Computed values

B1 aluminum nitride, -3.6% (001) biaxial strain, out-of-plane dimension fixed | r2SCAN | mean distance to the nearest neighbour: 1.946 Å | shortest distance from N to its first shell of neighbours: 1.946 Å | longest distance from N to its first shell of neighbours: 2.019 Å
In₄B₂As₃Sb₃ in P3m1, lattice fixed to that of Ga₄B₂As₃Sb₃ | r2SCAN | mean distance to the nearest neighbour: 2.348 Å | mean distance from the In site to its 4 nearest neighbours: 2.568 Å
SnAlY in P6̄m2, lattice fixed to that of LaAlSn | r2SCAN | mean distance to the nearest neighbour: 2.913 Å | mean distance from the Y site to its 12 nearest neighbours: 3.448 Å
AlGaTlP₃ in P3m1, lattice fixed to that of InGaAlP₃ | r2SCAN | mean distance to the nearest neighbour: 2.382 Å | mean distance from the Tl site to its 4 nearest neighbours: 2.527 Å
Hf2InN in P63/mmc, +3% biaxial strain in the (11-20) plane, other dimensions held | r2SCAN | mean distance to the nearest neighbour: 2.490 Å | shortest distance from Hf to its first shell of neighbours: 2.263 Å | longest distance from Hf to its first shell of neighbours: 2.306 Å
Ga₂In₃N₄As in R3m, uniaxial [0001] strain of +2.25%, laterally clamped | r2SCAN | mean distance to the nearest neighbour: 2.102 Å | shortest distance from N to its first shell of neighbours: 1.934 Å | longest distance from N to its first shell of neighbours: 2.210 Å
delta-SnAu in P6₃/mmc, +2.4% (0001) biaxial strain, out-of-plane dimension fixed | r2SCAN | mean distance to the nearest neighbour: 2.861 Å | shortest distance from Au to its first shell of neighbours: 2.791 Å | longest distance from Au to its first shell of neighbours: 2.930 Å
Al₄Pd₅Zn in P4/mmm, lattice fixed to that of MgPd₅Al₄ | r2SCAN | mean distance to the nearest neighbour: 2.649 Å | mean distance from the Zn site to its 14 nearest neighbours: 2.860 Å
zinc silicon nitride in R3̄m, uniaxial [0001] strain of +1.5%, laterally clamped | r2SCAN | mean distance to the nearest neighbour: 1.994 Å | shortest distance from Zn to its first shell of neighbours: 2.220 Å | longest distance from Zn to its first shell of neighbours: 2.220 Å
CuMg in Cmcm, lattice fixed to that of MgZn | PBEsol | mean distance to the nearest neighbour: 2.641 Å | mean distance from the Cu site to its 11 nearest neighbours: 2.826 Å
ordered Cd₀.₅Zn₀.₅SiAs₂ in I4̄, +2% (100) biaxial strain, out-of-plane dimension fixed | HSE06 | mean distance to the nearest neighbour: 2.442 Å | shortest distance from Zn to its first shell of neighbours: 2.533 Å | longest distance from Zn to its first shell of neighbours: 2.539 Å
CuAg₂RbS₂ in I4/mmm, lattice fixed to that of RbNa₂CuS₂ | HSE06 | mean distance to the nearest neighbour: 2.574 Å | mean distance from the Ag site to its 4 nearest neighbours: 2.764 Å
2H-WSe2 in P63/mmc, +6.75% shear strain between [1-100] and [11-20] | HSE06+D3 | mean distance to the nearest neighbour: 2.489 Å | shortest distance from W to its first shell of neighbours: 2.489 Å | longest distance from W to its first shell of neighbours: 2.541 Å
Ca2AlTaO6 in Fm-3m, on the lattice of Sr2AlTaO6 | HSE06 | mean distance to the nearest neighbour: 2.088 Å | mean distance from the Ca site to its 12 nearest neighbours: 2.752 Å
strontium metatantalate in C2/m, lattice fixed to that of CaTa₂O₆ | r2SCAN | mean distance to the nearest neighbour: 1.922 Å | mean distance from the Sr site to its 6 nearest neighbours: 2.437 Å
Al4P2AsSb in R3m, +3% biaxial strain in the (0001) plane, other dimensions held | r2SCAN | mean distance to the nearest neighbour: 2.454 Å | shortest distance from Sb to its first shell of neighbours: 2.610 Å | longest distance from Sb to its first shell of neighbours: 2.686 Å